First-principles data

With transition-state theory on optB88-vdW//r2SCAN+rVV10, we obtain for bis(ethylcyclopentadienyl)ruthenium adsorbed on a full inhibitor layer of 1,3-dimethylimidazol-2-ylidene (bound by IMe + H* → C5H9N2*; 0.7 per nm²) on amorphous SiO₂ surface with an OH density of 4.1 nm⁻² (cell footprint 1.45 nm², gas pressure set to 10 Pa) (remark: not checked against measurements; one patch of a glass that a learned potential made; the slab has a lower form; with estimated vibrations) a lg θeq for molecular adsorption at 250 °C, with no reactions considered of -2.5.